We ran RPBE on r2SCAN geometries on the recoil ejection of H from the surface of H-passivated Si(100)-2×1 (one H on every dimer atom) after an uptake of 3.4 HF/nm² (1.18 nm² slab at 0 K, H launched along the outward normal from 1.92 Å below the top atom, 1 bond to substrate Si) (remark: the same calculation in r2SCAN missed its lab check on differences between elements' cohesive energies) and found that its unrelaxed binding energy of H (cost of removal as a neutral atom, all atoms fixed) is 3.34 eV. When the recoil ejection of HfBr from the surface of rearranged form of bare monoclinic HfO2(001), then modified (O replaced by 2 Br: 0.9 per nm²) (kick along the outward normal to the group HfBr as a whole with ligands that it shared with its neighbours, which has 5 Hf-O and 2 Br-Hf bonds to the surface and whose Hf lies 1.92 Å below the highest atom, 1.06 nm² cell at 0 K) is calculated with r2SCAN+rVV10 on r2SCAN geometries (remark: not checked against measurements), the frozen-fragment dissociation energy for loss of neutral HfBr is 22.06 eV.